{"compound": "Cd5ZnO6", "space_group": "C2/m", "method": "DFT-HSE06", "volume per atom [Å³ per atom]": 12.5}
{"compound": "Cs3RbSc4S8", "space_group": "R3m", "method": "r2SCAN+rVV10", "volume per atom [Å³ per atom]": 25.2}
{"compound": "Ti3SnC", "space_group": "Pm-3m", "method": "DFT (LDA)", "volume per atom [Å³ per atom]": 14.4}
{"compound": "HfZr5GaSb2", "space_group": "Amm2", "method": "HISS", "volume per atom [Å³ per atom]": 21.6}
{"compound": "BaSrCa4P4", "space_group": "C2/m", "method": "PET-MAD-S 1.6 (machine-learned potential)", "volume per atom [Å³ per atom]": 29.8}
{"compound": "BeZn2Hg2Te5", "space_group": "Pm", "method": "DFT-r2SCAN", "volume per atom [Å³ per atom]": 30.0}
{"compound": "Li4BaAs2", "space_group": "R-3m", "method": "SevenNet-l3i5 (machine-learned potential)", "volume per atom [Å³ per atom]": 20.8}
{"compound": "LuO2", "space_group": "C2/m", "method": "DFT-r2SCAN", "volume per atom [Å³ per atom]": 12.1}